With DFT-PBEsol, we obtain for FeNiPd in Imm2, orthorhombic a density of states within about 0.2 eV of the Fermi level of 0.727 states/eV per atom, a mean Fermi velocity of 3.722 10⁵ m/s, a spin polarisation near the Fermi level of -57.65 % and a largest spin moment on one atom of 2.865 μB.
With rVV10, we obtain for Cl2Fe in C2/m, monoclinic (keeping the MnCl2 lattice) (remark: doubtful) a density of states within about 0.4 eV of the Fermi level of 0.889 states/eV per atom.
Calculations on N2PdTi in P63/mmc, hexagonal with DFT-PBEsol yield a volume of 10.2 Å³ per atom.
Calculations on YHg in Fm-3m with DFT-PBEsol yield a density of states within about 0.2 eV of the Fermi level of 1.266 states/eV per atom, a mean Fermi velocity of 3.901 10⁵ m/s and an energy relative to the CsCl type structure of 269.5 meV/atom.
Calculations on CoFe in R-3m, rhombohedral with DFT-PBE yield a density of states within about 0.2 eV of the Fermi level of 1.090 states/eV per atom, a mean Fermi velocity of 2.888 10⁵ m/s, a spin polarisation near the Fermi level of -63.95 %, a largest spin moment on one atom of 2.488 μB and an energy relative to the Cmmm structure of 72.25 meV/atom. As measured, CoFe (Pm-3m) has an ordered moment of 2.9 μB (for Fe).
With PET-OMat-S (machine-learned potential), we obtain for a free-standing 2D crystal of MoSTe a mean in-plane Young's modulus of the sheet of 95.12 N/m.
Calculations on Al8Fe4Y in I4/mmm, tetragonal (-0.8% isotropic strain within the (001) plane) with DFT-PBEsol yield a volume of 14.0 Å³ per atom.
With DFT (LDA), we obtain for Co3Ni2Si10 in C2/m, monoclinic a density of states within about 0.4 eV of the Fermi level of 0.215 states/eV per atom.